DFT results

With OFR2, we obtain for B19 WIr in Pmma (+2.4% strain along [001], no Poisson relaxation) a density of states N(E) averaged over approximately E_F ± 0.2 eV of 0.682 states/eV per atom.